Calculated properties

optB88-vdW//rev-vdW-DF2 run on dissociation of adsorbed MoO((CH3)3CN) into adsorbed MoO and adsorbed (CH3)3CN on Mo(111) (remark: this method puts whole depositions too far uphill) finished: ΔE of reaction with adsorbates at infinite separation = 0.75 eV
rev-vdW-DF2 run on the reaction CHCHCHC* → CCHCHC* + H* on Ru(0001) (remark: not checked against measurements) finished: ΔE of reaction with adsorbates at infinite separation = -0.25 eV